Sm2Te4O11 [C2/c, monoclinic] | r2SCAN meta-GGA | electrons per atom (filled shells, Sm 5d): 1.2 | band centre from the valence band top (filled shells, Sm 5d): -3.24 eV | electrons per atom (filled shells, Te 5s): 1.3 | band centre from the valence band top (filled shells, Te 5s): -8.02 eV | electrons per atom (filled shells, Te 5p): 1.9 | band centre from the valence band top (filled shells, Te 5p): -4.21 eV
SrLaMnNbO6 [Pc, monoclinic] | r2SCAN+U | electrons per atom (filled shells, Nb 4d): 2.5 | band centre from the valence band top (filled shells, Nb 4d): -4.86 eV | electrons per atom (filled shells, O 2p): 5.0 | band centre from the valence band top (filled shells, O 2p): -3.38 eV
YbBi2O4I [P4/mmm, tetragonal] | r2SCAN meta-GGA | electrons per atom (filled shells, Bi 6p): 1.5 | band centre from the valence band top (filled shells, Bi 6p): -3.80 eV | electrons per atom (filled shells, O 2p): 5.0 | band centre from the valence band top (filled shells, O 2p): -2.87 eV | electrons per atom (filled shells, I 5p): 5.4 | band centre from the valence band top (filled shells, I 5p): -1.56 eV
UNiAs2 [P4/nmm, tetragonal] | r2SCAN meta-GGA | electrons per atom (filled shells, U 6d): 2.8 | electrons per atom (filled shells, U 5f): 3.0 | band centre from the Fermi level (filled shells, U 5f): -0.73 eV | electrons per atom (filled shells, Ni 3d): 8.9 | band centre from the Fermi level (filled shells, Ni 3d): -1.91 eV | electrons per atom (filled shells, As 4s): 1.5
AgAl5Te8 [P-42m, tetragonal] | r2SCAN+rVV10 | electrons per atom (filled shells, Ag 4d): 9.9 | band centre from the valence band top (filled shells, Ag 4d): -3.82 eV | electrons per atom (filled shells, Al 3p): 1.8 | electrons per atom (filled shells, Te 5s): 1.7 | band centre from the valence band top (filled shells, Te 5s): -11.51 eV | electrons per atom (filled shells, Te 5p): 4.4
Y6Al2ON [Fm-3m, cubic] | r2SCAN meta-GGA | electrons per atom (filled shells, Y 4d): 2.0 | band centre from the Fermi level (filled shells, Y 4d): -2.24 eV | electrons per atom (filled shells, Al 3p): 2.5 | band centre from the Fermi level (filled shells, Al 3p): -1.90 eV | electrons per atom (filled shells, O 2p): 4.9 | band centre from the Fermi level (filled shells, O 2p): -6.51 eV
YCuPb [P63mc] | r2SCAN meta-GGA | electrons per atom (filled shells, Y 4d): 2.1 | band centre from the Fermi level (filled shells, Y 4d): -2.53 eV | electrons per atom (filled shells, Cu 3d): 9.7 | band centre from the Fermi level (filled shells, Cu 3d): -3.43 eV | electrons per atom (filled shells, Pb 6s): 1.5 | band centre from the Fermi level (filled shells, Pb 6s): -9.52 eV
Pd4Cu3Sb2 [C2/m] | r2SCAN meta-GGA | electrons per atom (filled shells, Pd 4d): 9.4 | band centre from the Fermi level (filled shells, Pd 4d): -3.29 eV | electrons per atom (filled shells, Cu 3d): 9.8 | band centre from the Fermi level (filled shells, Cu 3d): -2.82 eV | electrons per atom (filled shells, Sb 5s): 1.6 | band centre from the Fermi level (filled shells, Sb 5s): -10.24 eV
Cu3(SeO3)2Cl2 [P-1, triclinic] | r2SCAN+U | electrons per atom (filled shells, Cu 3d): 9.2 | band centre from the valence band top (filled shells, Cu 3d): -3.49 eV | electrons per atom (filled shells, Se 4p): 2.1 | band centre from the valence band top (filled shells, Se 4p): -5.22 eV | electrons per atom (filled shells, Cl 3p): 5.6 | band centre from the valence band top (filled shells, Cl 3p): -1.48 eV
InRhIrO6 [P-31c, trigonal] | r2SCAN meta-GGA | electrons per atom (filled shells, Ir 5d): 6.3 | band centre from the Fermi level (filled shells, Ir 5d): -4.49 eV | electrons per atom (filled shells, O 2p): 4.8 | band centre from the Fermi level (filled shells, O 2p): -4.07 eV
Sr2Ni3PdAs4 [P-4m2, tetragonal] | r2SCAN meta-GGA | electrons per atom (filled shells, Ni 3d): 8.9 | band centre from the Fermi level (filled shells, Ni 3d): -1.87 eV | electrons per atom (filled shells, Pd 4d): 9.3 | band centre from the Fermi level (filled shells, Pd 4d): -3.36 eV | electrons per atom (filled shells, As 4s): 1.7 | band centre from the Fermi level (filled shells, As 4s): -11.39 eV
AgZn5Ga2 [I4/mmm, tetragonal] | r2SCAN meta-GGA | electrons per atom (filled shells, Ag 4d): 9.8 | band centre from the Fermi level (filled shells, Ag 4d): -5.47 eV | electrons per atom (filled shells, Zn 3d): 10 | band centre from the Fermi level (filled shells, Zn 3d): -7.82 eV | electrons per atom (filled shells, Ga 4s): 1.4 | band centre from the Fermi level (filled shells, Ga 4s): -6.52 eV
LaBiSb2 [P4/mmm, tetragonal] | r2SCAN+rVV10 | electrons per atom (filled shells, La 5d): 2.1 | electrons per atom (filled shells, La 4f): 0.3 | band centre from the Fermi level (filled shells, La 4f): -1.21 eV | electrons per atom (filled shells, Bi 6s): 1.8 | band centre from the Fermi level (filled shells, Bi 6s): -11.00 eV | electrons per atom (filled shells, Bi 6p): 3.0
CaCd2As2 [P-3m1] | r2SCAN meta-GGA | electrons per atom (filled shells, Cd 4d): 10 | band centre from the valence band top (filled shells, Cd 4d): -8.99 eV | electrons per atom (filled shells, As 4s): 1.8 | band centre from the valence band top (filled shells, As 4s): -10.76 eV | electrons per atom (filled shells, As 4p): 4.8 | band centre from the valence band top (filled shells, As 4p): -2.43 eV
Sr6PtAg5 [Cmmm, orthorhombic] | r2SCAN meta-GGA | electrons per atom (filled shells, Pt 5d): 9.5 | band centre from the Fermi level (filled shells, Pt 5d): -2.67 eV | electrons per atom (filled shells, Ag 4d): 9.9 | band centre from the Fermi level (filled shells, Ag 4d): -5.01 eV
Ba2PtAg3Sn4 [P-4m2] | r2SCAN meta-GGA | electrons per atom (filled shells, Sn 5s): 1.6 | band centre from the Fermi level (filled shells, Sn 5s): -7.30 eV | electrons per atom (filled shells, Sn 5p): 3.2 | band centre from the Fermi level (filled shells, Sn 5p): -2.51 eV
Yb2Te2S2O13 [P-1, triclinic] | r2SCAN meta-GGA | electrons per atom (filled shells, Te 5p): 1.9 | band centre from the valence band top (filled shells, Te 5p): -3.74 eV | electrons per atom (filled shells, S 3p): 1.2 | band centre from the valence band top (filled shells, S 3p): -6.43 eV | electrons per atom (filled shells, O 2p): 4.9 | band centre from the valence band top (filled shells, O 2p): -2.67 eV
TaCoRuPt [Pmmm] | r2SCAN meta-GGA | electrons per atom (filled shells, Ta 5d): 3.9 | band centre from the Fermi level (filled shells, Ta 5d): -3.46 eV | electrons per atom (filled shells, Co 3d): 7.7 | band centre from the Fermi level (filled shells, Co 3d): -2.29 eV | electrons per atom (filled shells, Ru 4d): 7.4 | band centre from the Fermi level (filled shells, Ru 4d): -2.73 eV
Na2HfSnS4 [P2/m, monoclinic] | r2SCAN meta-GGA | electrons per atom (filled shells, Hf 5d): 2.6 | electrons per atom (filled shells, Sn 5s): 1.9 | band centre from the valence band top (filled shells, Sn 5s): -5.72 eV | electrons per atom (filled shells, Sn 5p): 1.6 | electrons per atom (filled shells, S 3p): 4.8 | band centre from the valence band top (filled shells, S 3p): -3.85 eV
Pb2CrO4(TeO3) [P21/c] | r2SCAN meta-GGA | electrons per atom (filled shells, Te 5s): 1.4 | band centre from the valence band top (filled shells, Te 5s): -8.17 eV | electrons per atom (filled shells, Te 5p): 1.9 | band centre from the valence band top (filled shells, Te 5p): -4.10 eV | electrons per atom (filled shells, O 2p): 4.8 | band centre from the valence band top (filled shells, O 2p): -2.65 eV
Li4BeH6 [Cc, monoclinic] | r2SCAN meta-GGA | electrons per atom (filled shells, H 1s): 1.3 | band centre from the valence band top (filled shells, H 1s): -1.46 eV
ScRuIrGa [F-43m] | r2SCAN meta-GGA | electrons per atom (filled shells, Sc 3d): 1.8 | band centre from the Fermi level (filled shells, Sc 3d): -2.38 eV | electrons per atom (filled shells, Ru 4d): 7.5 | band centre from the Fermi level (filled shells, Ru 4d): -1.65 eV | electrons per atom (filled shells, Ir 5d): 8.1 | band centre from the Fermi level (filled shells, Ir 5d): -2.49 eV
Na2NpTiS4 [P2/m, monoclinic] | r2SCAN meta-GGA | electrons per atom (filled shells, Np 6d): 2.2 | electrons per atom (filled shells, Np 5f): 4.1 | band centre from the valence band top (filled shells, Np 5f): -1.26 eV | electrons per atom (filled shells, Ti 3d): 2.6 | band centre from the valence band top (filled shells, Ti 3d): -2.10 eV | electrons per atom (filled shells, S 3p): 4.8
Ca3Si2O6(OH)2·2H2O [Cc, monoclinic] | r2SCAN meta-GGA | electrons per atom (filled shells, H 1s): 0.4 | band centre from the valence band top (filled shells, H 1s): -6.72 eV | electrons per atom (filled shells, Si 3p): 0.9 | band centre from the valence band top (filled shells, Si 3p): -3.51 eV | electrons per atom (filled shells, O 2p): 5.2 | band centre from the valence band top (filled shells, O 2p): -2.44 eV